With HSE06 hybrid DFT, we obtain for an O vacancy with added 2 F near the interface of nitrided SiO2 on the polar faces of 4H-SiC (0.9 Å into the amorphous SiO2 from interface 1, the Si face, (0001), of 4H-SiC against nitrided SiO2) (remark: one site in one model; shallow levels aren't counted) a stable charge state across the 4H-SiC band gap of 0.00 e.